Simulation summary

## hexagonal TiS (P-6m2, no. 187), ε_[0001] = +2%, uniaxial
r²SCAN results
avg. Fermi velocity vF: 2.328 10⁵ m/s
strain energy: 5.315 meV atom⁻¹
σ (uniaxial, tension positive): 5.843 GPa

## BeZnS2 (P3m1), +3% biaxial strain in the (0001) plane, other dimensions held
GGA-PBE results
ε(0): 9.0

## monoclinic Y3InN4 (C2/m, no. 12)
GGA-PBE results
frequency of the lowest Γ-point optical mode (negative values denote imaginary frequencies): 91.11 cm⁻¹
mean electronic dielectric constant ε∞: 9.248
polarization-averaged long-wavelength refractive index: 3.041

## GaAlAs2 (Cm), +0.75% uniaxial strain along [100]
GGA-PBEsol results
lattice parameter a: 26.56 Å
lattice parameter b: 4.020 Å
length of lattice vector c: 6.951 Å
theoretical density: 4.431 g/cm^3
average distance from each atom to its closest neighbor: 2.462 Å
minimum first-shell coordination distance d_min of Ga: 2.466 Å